r²SCAN predicts that Zr3TiO8 (I-42m) has a mean electron mass of 3.20 electron masses.
r²SCAN+U gives Fe-1212 (Sr2YCu2FeO7) (Ima2) a mean electron mass of 1.10 electron masses.